Computed values

formula, space group, system, functional, remark, result
O4SnZr, No. 29, "wavelength: 193, thickness: 1200, diameter: 40, bias: 3, gap: HSE06, bands: semilocal", AMSET (on r2SCAN's bands), -, photodiode electron mobility μ_n 76.8 cm2/V·s; μ_h (photodiode) 4.9 cm2/V·s
NdPdSb2(1 0 2), No. 129, -, r²SCAN, -, electron work function 4.1 eV
GaLaO6Te, No. 149, -, r²SCAN, -, crystal density 5.96 g/cm3; ΔE vs. competing phases -32 meV atom⁻¹; cohesive energy E_c 5.14 eV/atom
CuO8Ta3, No. 72, -, r2SCANh, -, static k value 39
SnGeTe2, R3m, "temperature: 300, bands: hse06, carriers: holes, doping: 19", perturbation theory (r2SCAN), -, electronic relative permittivity ε_el provided to AMSET 39.5
γ-yttrium disilicate, No. 14, -, DD-r2SCANH with spin-orbit coupling, -, calculated E_g 8.4 eV
S5Sc2Zr, No. 12, -, r²SCAN, -, formation enthalpy -2.0 eV/atom
HfRuSi, No. 189, -, r²SCAN, -, volume per atom 16 Å³/atom
Li3AgPb2Te4, P-3m1, -, r2SCAN+rVV10, -, volume per atom 28 Å³/atom
Ta2N (ditantalum nitride), No. 136, (2 1 0) facet, r²SCAN, perhaps lowered by a distortion, surface energy per unit area 2.5 J m⁻²
Ga2N4SnZn, No. 31, -, r²SCAN, -, shear modulus 90 GPa; E-modulus 229 GPa
Hf4Ni4Ga2SbAs, C2, -, r²SCAN, -, crystal density 10.42 g/cm3; ΔE vs. competing phases 3 meV atom⁻¹; cohesive energy E_c 5.35 eV/atom